{"compound": "TaV3O6", "space_group": "R3", "system": "double counting: following, bands: r2scan, kelvin: 600, wavelength: 633", "method": "r2SCAN+DMFT at 600 K with no U on the anions", "remark": "with a gap that is probably too wide", "reflectivity at 633 nm (DMFT) [%]": 20, "DMFT-calculated linear absorption coefficient for 633 nm light [per μm]": 8.9, "threshold energy hν for an absorption coefficient of 5 per μm (insulator, DMFT) [eV]": 1.3, "DMFT solar absorptance of a 200 nm film [%]": 70}
{"compound": "tetragonal ordered Hf0.75Ti0.25O2", "space_group": "I-42m, no. 121", "method": "DFT (r2SCAN)", "D_calc [g/cm^3]": 9.04, "signed distance to the hull of all other phases (positive above) [meV per atom]": 35, "atomisation energy per atom [eV per atom]": 7.52}
{"compound": "tetragonal AlO6SbTi", "space_group": "P4_2nm, no. 102", "method": "DFT (r2SCAN)", "D_calc [g/cm^3]": 5.25, "signed distance to the hull of all other phases (positive above) [meV per atom]": 10, "atomisation energy per atom [eV per atom]": 5.72}
{"compound": "hexagonal Ba2LiO12P3Zr", "space_group": "P6_3, no. 173", "method": "hybrid DFT (HSE06)", "highest zone-centre vibrational wavenumber from HSE06, excluding the LO shift [cm-1]": 1246, "IR intensity of the strongest mode (HSE06) [km/mol per formula unit]": 4682, "volume-normalized sum of all IR mode intensities calculated with HSE06 [km/mol per Å³]": 57.57, "HSE06-calculated ratio of the strongest infrared line's strength to the summed strength of all lines [%]": 29, "position of the strongest IR peak (HSE06) [cm-1]": 977}
{"compound": "Ca6Ta7N14", "space_group": "R-3", "system": "wavelength: 555, thickness: 200", "method": "DFT (PBEsol)", "smallest principal value of ħω_p [eV]": 2.92, "intermediate principal plasma energy normalized to the largest": 1, "transparency bandwidth above the lowest plasmon energy [eV]": 0.00, "reflectivity at 555 nm [%]": 29, "plasmonic FOM (−Re ε/Im ε) at 555 nm": 0.00, "lightness index L*": 60}
{"compound": "VO2(B)", "space_group": "C2/m", "method": "DFT (PBEsol)", "average transport spin polarization P (phonon scattering only) [%]": 100, "maximum spin polarization of the phonon-limited current over all directions [%]": 100, "magnitude of the mean phonon-limited current spin polarization [%]": 100, "phonon-limited electrical resistivity at 300 K in the lowest-resistivity direction [μΩ-cm]": 131.51}
{"compound": "tetragonal FeMoO9Sr3W", "space_group": "P4mm, no. 99", "system": "wavelength: 555, thickness: 200", "method": "r2SCAN, for the best-conducting or the mean polarisation", "remark": "above a zero of ε1 at 0.77 eV that is too damped to count", "lowest plasmon energy for the electric field along the most conductive direction or averaged over directions [eV]": 1.59}
{"compound": "CuNb2HS4", "space_group": "Pmma", "method": "HSE06+D3", "calculated minimum direct energy gap [eV]": 1.67, "calculated band gap with SOC [eV]": 0.99, "D_calc [g/cm^3]": 5.45, "signed distance to the hull of all other phases (positive above) [meV per atom]": 8}
{"compound": "monoclinic Cu3S2Tl", "space_group": "C2/m, no. 12", "method": "AMSET without the carriers' screening of phonons (r2SCAN's bands fitted to HSE06's, with spin-orbit coupling)", "μ_p at 900 K from AMSET [cm2/V·s]": 3, "(S²σ)_max for hole doping (AMSET, T = 900 K) [μW/(cm K²)]": 6.1, "p-type Seebeck coefficient S (10¹⁹ cm⁻³, 900 K, AMSET) [uV/K]": 490, "maximum p-type thermoelectric figure of merit at 900 K (assumed κ_L)": 0.44, "μ_h (AMSET, 900 K, second-best axis) [cm2/V·s]": 0.0, "Fröhlich scattering rate for holes in the pristine material at 900 K [per ps]": 572.8}
{"compound": "orthorhombic Pb2Se11", "space_group": "P2_12_12, no. 18", "method": "r2SCAN+rVV10", "atomic volume [Å³/atom]": 28}
{"compound": "monoclinic Ba2Fe4OS5", "space_group": "P2_1, no. 4", "method": "DFT (r2SCAN)", "magnetic moment [μB per atom]": 0.0}
{"compound": "Ca10Se3F16", "space_group": "Pmm2", "method": "DFT (r2SCAN)", "D_calc [g/cm^3]": 3.47, "signed distance to the hull of all other phases (positive above) [meV per atom]": 46, "atomisation energy per atom [eV per atom]": 5.25}